Computed values

| Formula | Space group | Case | Theory | Remark | Result |
|---|---|---|---|---|---|
| Ta | Im-3m | Cr migration by the interstitial mechanism | RPBE on r2SCAN geometries | not checked against measurements | solution energy at the highest saddle point, relative to bulk Cr 3.81 eV |
| ZrB2 | P6/mmm | Ti migration by the interstitial mechanism | DFT (r2SCAN) | not checked against measurements; may not be converged with the cell's size; a lower path may be missing | solution energy at the highest saddle point, relative to bulk Ti 11.87 eV |
| MoSi₂ (molybdenum disilicide) | #139 | diffusion of interstitial palladium | optB86b-vdW on r2SCAN geometries | not checked against measurements; may not be converged with the cell's size | solution energy at the highest saddle point, relative to bulk Pd 6.71 eV |
| Nb | Im-3m | Pd migration by the interstitial mechanism | DFT (r2SCAN) | not checked against measurements | solution energy at the highest saddle point, relative to bulk Pd 2.56 eV |
| WSi₂ (tungsten disilicide) | #139 | diffusion of interstitial vanadium | PBEsol on r2SCAN geometries | not checked against measurements; may not be converged with the cell's size | solution energy at the highest saddle point, relative to bulk V 7.43 eV |
| Zr (zirconium) | #194 | diffusion of interstitial iron | optB86b-vdW on r2SCAN geometries | not checked against measurements | solution energy at the highest saddle point, relative to bulk Fe 1.19 eV |